Calculated properties

Hf2Si, (101) film, about 10 Å thick / PW91+SOC / near-Fermi-level density of states (DOS, window half-width ≈ 0.2 eV): 0.656 states/eV per atom
ZrGeO₄ (space group No. 88), neutral O vacancy, 24-atom simulation cell, with respect to the elemental phases / PBEsol / formation enthalpy: 4.05 eV
InGaSSe (space group No. 156) / PBE+D3(BJ) / unit-cell parameter a: 3.810 Å / length of lattice vector c: 16.14 Å / ρ_calc: 4.839 g/cc / average nearest-neighbour interatomic distance: 2.508 Å / average layer spacing d_avg: 8.068 Å
ordered CdSe₀.₅Te₀.₅(100) surface (space group No. 31), 4.4 Å slab / PBEsol / surface energy: 0.23 J m⁻²
CsCl, slab cut parallel to the (110) plane, t ≈ 8 Å, outermost Cs atoms replaced with Rb / PBEsol / calculated electronic band gap: 4.37 eV
Nb₆B₃C (space group No. 38) / PET-OMAD-S (machine-learned potential) / formation energy from the elements: -0.61 eV atom⁻¹
Be2LaScO5 (space group Cc) / PBEsol / calculated electronic band gap: 4.26 eV
GeSi₃C₃Sn (space group No. 156), neutral H interstitial defect, 32-atom host supercell / LDA / near-Fermi-level density of states (DOS, window half-width ≈ 0.4 eV): 0.091 states/eV per atom